DFT results

1. Al2 Au1 (Fm-3m), one Br atom captured by the Au monovacancy, Br adjacent to 8 Al: DFT-r2SCAN (remark: not checked against measurements; the lowest interstitial has a host atom off its site, which may take a high barrier to reach; in the undisturbed crystal it would dissolve less, bind to vacancies much more strongly and perhaps move faster) vacancy trapping energy of interstitial bromine neglecting zero-point energy (positive when trapping is favorable) 3.26 eV, E_b of interstitial Br to the vacancy (with ZPE, E_b > 0 for attraction) 3.27 eV